Calculated properties

DFT-r2SCAN run on dicalcium aluminate (space group Ima2, No. 46), Ta atom occupying an Al lattice site (4-fold site), on 1 of 8 sublattice sites finished: ΔE_sub = 4.0 eV
DFT-r2SCAN run on A15 Nb3Sn (space group Pm-3n), Pt substituting for Sn, 1 in 8 finished: ΔE_sub = -0.7 eV
DFT-PBEsol run on Ti6N (space group C2/m), W substituting for Ti, 1 in 24 finished: ΔE_sub = 0.6 eV
PET-OMAD-S (machine-learned potential) run on Si6CSn4Ge (space group P1, No. 1), As atom occupying a Sn lattice site (site 2 of 4), on 1 of 12 sublattice sites finished: ΔE_sub = 0.2 eV
DFT (LDA) run on six-layer hexagonal barium ruthenate, Y atom occupying a Ba lattice site (site 1 of 2), on 1 of 6 sublattice sites (remark: doubtful: it includes the strain energy of another functional's geometry) finished: ΔE_sub = -0.6 eV
MACE-MPA-0 (machine-learned potential) run on cubic double perovskite strontium aluminum tantalate, Ag atom occupying a Ta lattice site, on 1 of 4 sublattice sites finished: ΔE_sub = 13.4 eV
r²SCAN+D3(BJ) run on La3Rh2C2N3 (space group I4/mmm), Si substituting for C, 1 in 10 finished: ΔE_sub = -2.1 eV
PET-OMat-S (machine-learned potential) run on famatinite Cu3SbS4, Al atom occupying a Sb lattice site, on 1 of 4 sublattice sites finished: ΔE_sub = -2.3 eV